TASK gives monoclinic Al5N2PAs2 [Cm, monoclinic] a calculated minimum direct band gap of 1.603 eV. HSE06 gives cubic RbLi2Bi [Fm-3m, cubic] a calculated minimum direct band gap of 1.079 eV. DD-RSH-CAM gives cubic Ca2AlTaO6 [Fm-3m, cubic] (using the Sr2AlTaO6 cell parameters) a calculated minimum direct band gap of 6.328 eV. r2SCAN gives monoclinic K2YBiTe4 [P2/m, monoclinic] a calculated minimum direct band gap of 1.978 eV. HSE06+D3(BJ) predicts that TiZr3SSe7 [P3m1] has a calculated minimum direct band gap of 0.727 eV. B3PW91 predicts that CdAlAsSe [R3m] (-2% biaxial strain in the (0001) plane) has a calculated minimum direct band gap of 2.255 eV. evGW0@PBEsol predicts that Sr4Zr3PbO12 [Im-3m] has a calculated minimum direct band gap of 4.222 eV. HSE03 gives trigonal MgHgZn2Se4 [P3m1, trigonal] a calculated minimum direct band gap of 1.138 eV and a harmonic average of the effective mass of holes over crystal directions of 0.327 mₑ. DD-r2SCANH gives Ba2SrCaSe4 [P2/m] a calculated minimum direct band gap of 3.503 eV. OFR2 predicts that rhombohedral In3Ga2AsP4 [R3m, rhombohedral] has a calculated minimum direct band gap of 0.269 eV. r2SCAN gives ScAlO3 [Pmc21] a calculated minimum direct band gap of 4.218 eV. AK13 predicts that trigonal Ga3AlAs2Sb2 [P3m1, trigonal] has a calculated minimum direct band gap of 0.284 eV.